{"formula": "InGaZnO4 (R3m) with W on 25% of the Zn sites (3.1×10²¹ cm⁻³)", "case": "crystal with Ga and Zn in separate layers, periodic array of neutral dopants, at the undoped r2SCAN lattice, site symmetry m, no spin-orbit coupling", "xc": "HSE06 on r2SCAN geometries", "remark": "not checked against measurements; another form is close in energy, and other methods may prefer it; the valence band edge is ill-defined", "mean energy of the third-lowest majority-spin W d level in the conduction band (above the valence band edge) [eV]": 5.69, "bottom of the third-lowest majority-spin W d level in the conduction band (above the valence band edge) [eV]": 5.52, "top of the third-lowest majority-spin W d level in the conduction band (above the valence band edge) [eV]": 5.79, "filling of the third-lowest majority-spin W d level in the conduction band [%]": 0.0, "share on W of the third-lowest majority-spin W d level in the conduction band [%]": 58}
{"formula": "heavily tungsten-doped SnO₂ (P42/mnm) with 3.12% tin-site substitution (8.6×10²⁰ cm⁻³)", "case": "periodic array of neutral dopants, at the undoped r2SCAN lattice, no spin-orbit coupling", "xc": "LAK on r2SCAN geometries", "remark": "not checked against measurements", "mean energy of the third-lowest majority-spin W d level in the conduction band (above the valence band edge) [eV]": 3.55, "bottom of the third-lowest majority-spin W d level in the conduction band (above the valence band edge) [eV]": 3.55, "top of the third-lowest majority-spin W d level in the conduction band (above the valence band edge) [eV]": 3.57, "filling of the third-lowest majority-spin W d level in the conduction band [%]": 0.0, "share on W of the third-lowest majority-spin W d level in the conduction band [%]": 75}